Calculated properties

Compound	Symmetry	Case	Method	Remark	Result
wurtzite ZnO	P63mc	Cu on Zn's site next to S on O's site, charge +2, C1 symmetry, local vibrational mode: the 2nd highest of 3 found about its light atoms, in a phonon gap	r2SCAN	its lab check passed, but had no case like this	isotope shift of the harmonic wavenumber (³⁴S in place of ³²S at the defect's S) -6.0 cm-1
4H-SiC	P6_3mc	Si-site B neighboring Si-site Mg, 4H polytype, charge -1, C1 symmetry, local vibrational mode: the highest of 3, mostly of atoms other than the defect's B, in a phonon gap	r2SCAN	its lab check passed, but had no case like this; the ground state's spin is unsure	isotope shift of the harmonic wavenumber (¹⁰B in place of ¹¹B at the defect's B) 3.0 cm-1; isotope shift of the harmonic wavenumber (¹³C in place of ¹²C at a C 1.76 Å from the defect's B) -9.0 cm-1
bixbyite Sc2O3	-	O-site F neighboring O-site N, charge -1, C1 symmetry, local vibrational mode: the only one, mainly a stretch of Sc-N	r2SCAN	its lab check passed, but had no case like this; may lie within the host's longitudinal optical band	isotope shift of the harmonic wavenumber (¹⁵N in place of ¹⁴N at the defect's N) -13.7 cm-1
2H-MoS2	-	Mo-site Ta neighboring a H interstitial defect, 2H polytype, at the measured lattice, charge 0, C2v symmetry, local vibrational mode: the 2nd highest of 4	r2SCAN	-	isotope shift of the harmonic wavenumber (D in place of the defect's H) -444.7 cm-1; harmonic H/D wavenumber ratio (D in place of the defect's H) 1.409
bromellite (BeO)	-	O-site F neighboring a H interstitial defect, charge -2, Cs symmetry, local vibrational mode: the 3rd highest of 3	r2SCAN	-	isotope shift of the harmonic wavenumber (D in place of the defect's H) -452.1 cm-1; harmonic H/D wavenumber ratio (D in place of the defect's H) 1.375
zinc-blende InP	F-43m	Si on In's site next to interstitial H, charge 0, C3v symmetry, local vibrational mode: the 4th highest of 7, mostly of atoms other than the defect's H and Si	r2SCAN	may lie within the host's longitudinal optical band	isotope shift of the harmonic wavenumber (³⁰Si in place of ²⁸Si at the defect's Si) -0.4 cm-1
alpha-Al2O3	R-3c	C on O's site next to C on O's site, charge +1, C1 symmetry, local vibrational mode: the only one, mainly a stretch of C-C	r2SCAN	its lab check passed, but had no case like this	isotope shift of the harmonic wavenumber (¹³C in place of ¹²C at both of the defect's C) -60.1 cm-1
monoclinic HfO2	P21/c	Si on Hf's site next to interstitial Cu, charge 0, C1 symmetry, local vibrational mode: the 2nd highest of 2, mainly a stretch of O-Si	r2SCAN	its lab check passed, but had no case like this	isotope shift of the harmonic wavenumber (³⁰Si in place of ²⁸Si at the defect's Si) -5.2 cm-1; isotope shift of the harmonic wavenumber (¹⁸O in place of ¹⁶O at an O 1.64 Å from the defect's Si) -30.6 cm-1